With DFT-r2SCAN, we obtain for Fe2La3 (#12) an elastic constant (C11) of 51.1 GPa, an elastic constant (C12) of 24.5 GPa, an elastic constant (C13) of 16.3 GPa, an elastic constant (C22) of 38.7 GPa, an elastic constant (C23) of 25.1 GPa and an elastic constant (C33) of 48.6 GPa.
Calculations on CuNi15Sb4 (#123) with DFT-r2SCAN yield a volume of 12.2 Å³ per atom.